Calculated properties

Task: estimate the PBEsol+U result for SrTiO3 in Amm2.
Answer: energy relative to the P4mm structure 0.000 meV/atom